DFT results

We ran DFT-r2SCAN on ScAgAl (space group No. 194) and found that its (ρλ)_max (worst transport axis) is 15.4 ×10⁻¹⁶ Ω m².

We ran DFT-r2SCAN on HfNi2Si2 (space group No. 139) and found that its Fermi-level density of states is 0.47 per eV per atom.

We ran r²SCAN+U on RaEuCuFeO5 (space group No. 99) and found that its net magnetization is 0.00 μ_B/atom.

We ran r²SCAN+rVV10 on Tl2PuSnS4 (space group No. 10) and found that its (ρλ)_max (worst transport axis) is 516 ×10⁻¹⁶ Ω m².